Calculated properties

Compound, Space group, Method, Volume per atom [Å³/atom]
BaHfTe₃, "Pnma, #62", HSEsol, 33.2
double perovskite Gd₂ZnTiO₆, -, DFT-r2SCAN, 11.6